formula	symmetry	case	theory	result
CoNi3Si4 (cobalt nickel silicide)	Pm, monoclinic	(011) face	r²SCAN	adsorption energy of O by r2SCAN -0.34 eV; adsorption energy of N by r2SCAN -0.11 eV; adsorption energy of N less that of O by r2SCAN 0.23 eV
Ag2Te2S	C2/m, monoclinic	(001) face	r²SCAN	adsorption energy of O by r2SCAN 1.84 eV; adsorption energy of OH by r2SCAN 0.80 eV; adsorption energy of O less that of OH by r2SCAN 1.04 eV
WSi2N4	P6_3/mmc, hexagonal	(0001) face, slab: large	r²SCAN	adsorption energy of O by r2SCAN 3.42 eV
Ni11Au6Si	P-3	(0001) surface, slab: large	r²SCAN	adsorption energy of O by r2SCAN 2.67 eV; adsorption energy of OOH by r2SCAN 4.43 eV; adsorption energy of O less that of OOH by r2SCAN -1.76 eV
Ti4NiCd4 intermetallic	I4/mmm, tetragonal	(110) face	r²SCAN	adsorption energy of O by r2SCAN -2.44 eV
IrTe2 (iridium telluride)	P-3m1, trigonal	(0001) face, slab: large	r²SCAN	adsorption energy of O by r2SCAN 1.89 eV; adsorption energy of OOH by r2SCAN 4.13 eV; adsorption energy of O less that of OOH by r2SCAN -2.24 eV
MnCoPdSn	F-43m	(110) surface, slab: large	r²SCAN	adsorption energy of O by r2SCAN 0.02 eV
Ti3NiSi3	C2/m	-	r²SCAN	adsorption energy of O by r2SCAN -1.77 eV